Calculations on NiAl2GeO6 in R3 with r2SCAN+U yield a nearest neighbours (Al–O) of 1.84 Å, a nearest neighbours (Ge–O) of 1.87 Å and a nearest neighbours (Ni–O) of 2.00 Å.
With r2SCAN+U+rVV10, we obtain for orthorhombic ordered TiI₀.₅Cl₁.₅ in Pmn2₁ a nearest neighbours (Ti–Cl) of 2.57 Å and a nearest neighbours (Ti–I) of 2.89 Å.
With DFT (r2SCAN), we obtain for monoclinic Sc-W-Mn compound ScW₂Mn₉ in C2 a nearest neighbours (Mn–Mn) of 2.38 Å, a nearest neighbours (W–Mn) of 2.77 Å and a nearest neighbours (Sc–Mn) of 2.79 Å.
With r2SCAN+rVV10, we obtain for monoclinic Cs₂HfCl₈ (cesium hafnium chloride) in C2/m a nearest neighbours (Cl–Cl) of 2.03 Å, a nearest neighbours (Hf–Cl) of 2.43 Å and a nearest neighbours (Cs–Cl) of 3.44 Å.
With r2SCAN+rVV10, we obtain for BaSrSiSe4 in P21/m a nearest neighbours (Si–Se) of 2.26 Å, a nearest neighbours (Sr–Se) of 3.11 Å and a nearest neighbours (Ba–Se) of 3.29 Å.
Calculations on rhombohedral ordered Cs₀.₅Li₀.₅InCl₄ in R3̄ with r2SCAN+rVV10 yield a nearest neighbours (In–Cl) of 2.38 Å, a nearest neighbours (Li–Cl) of 2.56 Å and a nearest neighbours (Cs–Cl) of 3.70 Å.
Calculations on cubic Sc-Ni-Ru-Ga compound ScNiRuGa in F4̄3m with DFT (r2SCAN) yield a nearest neighbours (Ni–Ga) of 2.64 Å and a nearest neighbours (Sc–Ru) of 2.64 Å.
Calculations on hexagonal Nb-Pt-Al compound NbPtAl in P6₃/mmc with DFT (r2SCAN) yield a nearest neighbours (Pt–Al) of 2.59 Å and a nearest neighbours (Nb–Nb) of 2.73 Å.
Calculations on ScFeCo2 in R-3m with DFT (r2SCAN) yield a nearest neighbours (Fe–Co) of 2.40 Å, a nearest neighbours (Sc–Co) of 2.82 Å and a nearest neighbours (Sc–Fe) of 2.85 Å.
With DFT (r2SCAN), we obtain for orthorhombic YSc₂RhAl₃Si₂ in Amm2 a nearest neighbours (Rh–Al) of 2.54 Å, a nearest neighbours (Al–Si) of 2.55 Å, a nearest neighbours (Sc–Rh) of 2.75 Å and a nearest neighbours (Y–Rh) of 2.88 Å.
With r2SCAN+rVV10, we obtain for tetragonal Cs₃Tl₂I₃Br₂ in I4/mmm a nearest neighbours (Tl–Br) of 3.12 Å, a nearest neighbours (Tl–I) of 3.67 Å and a nearest neighbours (Cs–I) of 3.74 Å.
With r2SCAN+rVV10, we obtain for Ba6RhN2Cl3 in C2/m a nearest neighbours (Ba–N) of 2.78 Å, a nearest neighbours (Ba–Rh) of 2.98 Å and a nearest neighbours (Ba–Cl) of 3.22 Å.